Computed values

Crystal & Symmetry & System & Method & Remark & Result \\
\hline
SrCaScIrO6 & F-43m & - & PBEsol & - & mean atomic volume 12.4 Å^3/atom \\
tetragonal Ga2NP & #115 & - & PBEsol+D3 & - & calculated band-gap energy 0.00 eV \\
tetragonal Ta3SbS10 & #99 & - & MACE-MPA-0 (machine-learned potential) & without LO-TO splitting & highest-frequency Γ mode without LO–TO splitting 487 cm^-1 \\
Mn2CrCo & Pmm2 & - & PET-OMat-S (machine-learned potential) & - & bulk modulus B0 228 GPa \\
tetragonal InBP2 & #115 & (001) plane strained biaxially by +2% & SevenNet-0 (machine-learned potential) & - & lowest optical phonon frequency at Γ (imaginary shown as negative) 137.1 cm^-1 \\
PbFCl-type LaOI & - & - & r2SCAN & doubtful & directional harmonic mean hole mass ⟨1/mh*⟩⁻¹ 0.816 mₑ \\
orthorhombic W3MoSe4Te4 & #25 & uniaxial [001] strain of +1% & PBE+D3(BJ) & - & calculated minimum vertical band gap 0.828 eV \\
tetragonal ZrSiO4 & #125 & - & WC & doubtful & electron effective mass m* 1.89 mₑ \\
tetragonal RuNiPtAl2 & #107 & - & MACE-MPA-0 (machine-learned potential) & - & lowest optical phonon frequency at Γ (imaginary shown as negative) 111.0 cm^-1 \\
tetragonal GeSc2Se2Te2 & #119 & - & PBE+SOC & doubtful: it includes the strain energy of another functional's geometry & E_form -0.99 eV/atom \\
hexagonal MoSSe & #186 & (0001) plane strained biaxially by +2.4% & PBE0 & - & calculated minimum vertical band gap 2.628 eV \\
HfSnSi2O8 & I-4 & - & SevenNet-0 (machine-learned potential) & - & GH 85.91 GPa; Hill Young's modulus EH 227.0 GPa; elastic constant C11 399.6 GPa; elastic constant C12 173.9 GPa; elastic constant C13 138.6 GPa; elastic constant C33 258.4 GPa \\
Zn4SeTe3 & R3m & +1.5% uniaxial strain along [0001], other dimensions held & PBE & - & mean nearest-neighbour (NN) spacing 2.614 Å; shortest Zn nearest-neighbour distance 2.508 Å; maximum distance from Zn to its first-shell neighbors 2.702 Å \\
GaAs & - & +2% biaxial strain in (001), no Poisson relaxation & SevenNet-0 (machine-learned potential) & - & E_strain 7.351 meV atom⁻¹; ⟨σ∥⟩ (tension positive) 2.364 GPa \\
TaTiCN & P3m1 & - & PBE & - & ρ 9.663 g/cm³; mean nearest-neighbour (NN) spacing 2.212 Å; cell length a 3.061 Å; unit-cell edge length c 5.395 Å; ⟨dNN⟩ (Ti site, 6-fold coordination) 2.207 Å \\
WSeTe & P-3m1 & +1% biaxial strain in the (0001) plane & rev-vdW-DF2 & without LO-TO splitting & highest-frequency Γ mode without LO–TO splitting 272 cm^-1 \\
MnP-type NiGe & - & - & PBE & without LO-TO splitting & highest-frequency Γ mode without LO–TO splitting 261 cm^-1 \\
HfGe3O8 & Immm & - & PBE & - & mean atomic volume 10.6 Å^3/atom \\
PbCdS2 & P3m1 & - & LDA & - & calculated band-gap energy 1.07 eV \\
BiSbS3 & - & nanosheet, using the BiSbSe3 cell parameters & PBEsol & doubtful & CBM depth below vacuum 5.76 eV \\
monoclinic NbWS4 & #8 & (100) plane strained biaxially by +2% & LDA & - & calculated band-gap energy 0.00 eV \\
β-Ge3N4 & P63/m & started as P63/m & HSE06@PBE & - & calculated minimum vertical band gap 3.611 eV \\
monoclinic TiPtNi2Si4 & #6 & - & PBEsol & - & mean atomic volume 13.6 Å^3/atom \\
MgCu2-type SrAl2 & Fd-3m & - & PBE & doubtful & E_form -0.26 eV/atom \\